First-principles data

| Crystal | Symmetry | System | Functional | Remark | Substitutional energy [eV] |
|---|---|---|---|---|---|
| Sr<sub>3</sub>PdP<sub>4</sub> | Immm | Ba atom occupying a Sr lattice site (Ba<sub>Sr</sub>) (8-fold site), 1 in 12 | BEEF-vdW | doubtful: it includes the strain energy of another functional's geometry | 0.03 |
| ordered Mg<sub>0.5</sub>Zn<sub>1.5</sub>Y | P-3m1 | Sr atom occupying an Y lattice site (Sr<sub>Y</sub>) (site 3 of 3), 1 in 12 | r2SCAN+D3(BJ)-ATM | - | 0.91 |
| pilsenite (Bi<sub>4</sub>Te<sub>3</sub>) | - | Au atom occupying a Bi lattice site (Au<sub>Bi</sub>) (6-fold site), 1 in 16 | DFT (r2SCAN) | - | 0.87 |
| CeNiAs | P-6m2 | Al atom occupying an As lattice site (Al<sub>As</sub>), 1 in 8 | DFT (r2SCAN) | doubtful: it includes the strain energy of another functional's geometry | 2.42 |
| VPt2Se4Te2 | C2/m | I substituting for Te, 1 in 6 | DFT (r2SCAN) | doubtful: it includes the strain energy of another functional's geometry | -0.03 |
| D03 triiron aluminide | - | Ru atom occupying a Fe lattice site (Ru<sub>Fe</sub>) (next to 8 Fe), 1 in 24 | PET-OMat-S (machine-learned potential) | - | 0.66 |
| Mg<sub>2</sub>HgZn<sub>2</sub>Se<sub>5</sub> | I-4m2 | As atom occupying a Se lattice site (As<sub>Se</sub>) (next to 4 Mg), 1 in 25 | DFT-PBEsol | - | 2.92 |
| InGa<sub>3</sub>PAs<sub>3</sub> | P3m1 | S atom occupying a P lattice site (S<sub>P</sub>), 1 in 4 | r2SCAN+SOC | doubtful: it includes the strain energy of another functional's geometry | 0.33 |
| Sn<sub>2</sub>Ge<sub>2</sub>Si<sub>3</sub> | Cm | Pb atom occupying a Si lattice site (Pb<sub>Si</sub>) (site 4 of 6), 1 in 18 | DFT (r2SCAN) | - | 0.36 |
| magnesium cyanamide (MgCN<sub>2</sub>) | R-3m | Sn atom occupying a Mg lattice site (Sn<sub>Mg</sub>), 1 in 8 | PET-MAD-S 1.6 (machine-learned potential) | - | 4.76 |
| CaHfIr | P4/nmm | Nb atom occupying a Hf lattice site (Nb<sub>Hf</sub>), 1 in 8 | r2SCAN-L | doubtful: it includes the strain energy of another functional's geometry | 0.79 |
| Cd<sub>5</sub>HgS<sub>3</sub>Se<sub>3</sub> | P3m1 | Al atom occupying a Cd lattice site (Al<sub>Cd</sub>) (site 1 of 5), 1 in 15 | r2SCAN+rVV10 | doubtful: it includes the strain energy of another functional's geometry | -0.04 |
| Zr3Ti3Ge2P | P-62m | W substituting for Ti, 1 in 9 | DFT (r2SCAN) | - | 1.37 |
| CaRhN | P4<sub>2</sub>/mmc | Ga atom occupying a Rh lattice site (Ga<sub>Rh</sub>), 1 in 8 | mBEEF | doubtful: it includes the strain energy of another functional's geometry | 0.65 |
| BaNb<sub>7</sub>O<sub>9</sub> | P4/mmm | Bi atom occupying a Nb lattice site (Bi<sub>Nb</sub>) (site 3 of 3), 1 in 14 | DFT (LDA) | doubtful: it includes the strain energy of another functional's geometry | 5.10 |
| chalcopyrite zinc germanium phosphide | I-42d | Cr atom occupying a Zn lattice site (Cr<sub>Zn</sub>), 1 in 8 | MACE-MPA-0 (machine-learned potential) | - | 0.99 |
| ZrTi<sub>4</sub>Ir | C2/m | Hf atom occupying a Ti lattice site (Hf<sub>Ti</sub>) (13-fold site), 1 in 24 | DFT-PBEsol | - | 0.34 |
| Ga<sub>8</sub>PAs<sub>6</sub>Sb | Pm | Se atom occupying an As lattice site (Se<sub>As</sub>) (site 6 of 6), 1 in 12 | hybrid DFT (HSE06) | doubtful: it includes the strain energy of another functional's geometry | 0.64 |
| Lu2Si2O7 | C2/m | Ba substituting for Lu, 1 in 6 | MACE-MPA-0 (machine-learned potential) | - | 3.78 |
| Ga4AlAsSb4 | R3m | Pb substituting for Al, 1 in 4 | DFT (LDA) | doubtful: it includes the strain energy of another functional's geometry | 1.27 |
| RuRhCoAl<sub>3</sub> | P3m1 | Cd atom occupying an Al lattice site (Cd<sub>Al</sub>) (next to 6 Al, 3 Co, 2 Rh and 3 Ru), 1 in 18 | hybrid DFT (HSE06) | - | 3.22 |
| LaNiAl | P2<sub>1</sub>/c | Si atom occupying an Al lattice site (Si<sub>Al</sub>), 1 in 8 | r2SCAN+SOC | doubtful: it includes the strain energy of another functional's geometry | -0.66 |
| Ni2B | I4/mcm | Na substituting for Ni, 1 in 16 | DFT (r2SCAN) | - | 2.85 |
| ordered In<sub>0.25</sub>Ga<sub>0.75</sub>S | R3m | Zn atom occupying a Ga lattice site (Zn<sub>Ga</sub>) (site 1 of 3), 1 in 12 | DFT (LDA) | doubtful: it includes the strain energy of another functional's geometry | 0.73 |
| FeAl<sub>6</sub> | Cmcm | Si atom occupying an Al lattice site (Si<sub>Al</sub>) (site 1 of 3), 1 in 24 | DFT-PBEsol | - | 0.21 |
| cesium hexafluoroplatinate(IV) (Cs<sub>2</sub>PtF<sub>6</sub>) | Fm-3m | Cu atom occupying a Pt lattice site (Cu<sub>Pt</sub>), 1 in 4 | DFT-PBEsol | - | 1.55 |
| Co<sub>6</sub>PtNi<sub>2</sub>Al<sub>3</sub> | P-1 | Fe atom occupying a Ni lattice site (Fe<sub>Ni</sub>), 1 in 4 | DFT-PBEsol | - | 0.05 |
| La2BiO2 | I4/mmm | C substituting for O, 1 in 10 | SevenNet-0 (machine-learned potential) | doubtful | 7.69 |
| delta-strontium metasilicate | - | Lu atom occupying a Sr lattice site (Lu<sub>Sr</sub>) (site 3 of 3), 1 in 6 | hybrid DFT (HSE06) | doubtful: it includes the strain energy of another functional's geometry | 1.70 |
| EuLaI<sub>4</sub> | C2/c | Cl atom occupying an I lattice site (Cl<sub>I</sub>) (site 2 of 2), 1 in 16 | hybrid DFT (HSE06) | doubtful: it includes the strain energy of another functional's geometry | -0.83 |
| MnAl12 | Im-3 | Zn substituting for Mn, 1 in 4 | hybrid DFT (HSE06) | - | 0.91 |
| thortveitite-type calcium pyroarsenate | - | H atom occupying an O lattice site (H<sub>O</sub>) (site 1 of 3), 1 in 21 | SevenNet-l3i5 (machine-learned potential) | doubtful: the cell's symmetry or starting geometry may have kept it from a lower structure | 2.64 |